Simulation summary

Q: What does r2SCAN meta-GGA give for B_i at the (011) twin in C54 TiSi2 (most stable site, one solute atom per 1.13 nm², with a the shortest axis and c the longest)?
A: The shortest B-Si distance from the solute is 2.01 Å, the shortest B-Ti distance from the solute is 2.49 Å, the net atomic charge of the B solute (Bader) is -2.30 e and the volume of the Voronoi polyhedron around the B solute is 9.4 Å3.